DFT results

r2SCAN+rVV10 run on B-V2O5, As_{V} center, 1 out of 8 finished: theoretical widest gap near the Fermi level = 1.861 eV, theoretical gap between filled and empty levels = 1.861 eV; vs experiment: undoped V2O5 (Pmmn): band gap 2.34 eV